HfZrTiO6 (P3m1) by CHGNet 0.3.0 (machine-learned potential) => minimum optical phonon frequency ω_min at the Γ point (imaginary modes negative) -163.0 cm^-1
intermetallic AgCu5Al6 (Pmmm) by DFT (r2SCAN) => mass per unit volume 5.952 g/cm^3, mean distance to the closest neighbouring atom 2.600 angstrom, mean Ag-site bond distance (CN = 14) 2.877 angstrom